{"compound": "Mo occupying Ti sites at the (011) twin plane in C54 TiSi₂", "system": "0.88 solute atoms per nm², with a the shortest axis and c the longest", "method": "r2SCAN", "remark": "not checked against measurements; the solute's site lies off the boundary plane", "segregation energy relative to the equivalent site in bulk TiSi₂ (negative if bound), most stable site [eV]": 0.06}